Simulation summary

AlB2-type tantalum diboride in #191 | GGA-PBEsol | magnetic moment per atom 0.00 Bohr magnetons per atom
CeCo2Zn in #194 | r²SCAN | magnetic moment per atom 0.00 Bohr magnetons per atom
c-boron phosphide | r²SCAN | magnetic moment per atom 0.00 Bohr magnetons per atom
Sr5Bi2O2 in P4/mmm | r²SCAN+rVV10 | magnetic moment per atom 0.00 Bohr magnetons per atom
GaAlP2 in P-4m2 | r²SCAN | magnetic moment per atom 0.00 Bohr magnetons per atom
Cu15Be in Im-3m | r²SCAN | magnetic moment per atom 0.00 Bohr magnetons per atom
Mg3WN4 in #31 | r²SCAN | magnetic moment per atom 0.00 Bohr magnetons per atom
Y5Al3C4 in C2/m | r²SCAN | magnetic moment per atom 0.00 Bohr magnetons per atom
CsYTe3O8 in #148 | r²SCAN+rVV10 | magnetic moment per atom 0.00 Bohr magnetons per atom
antiperovskite Co3PdN | r²SCAN | magnetic moment per atom 1.13 Bohr magnetons per atom
Sc4BiS2 in #63 | r²SCAN | magnetic moment per atom 0.00 Bohr magnetons per atom
Mg3Ag7Hg2 in #123 | r²SCAN | magnetic moment per atom 0.00 Bohr magnetons per atom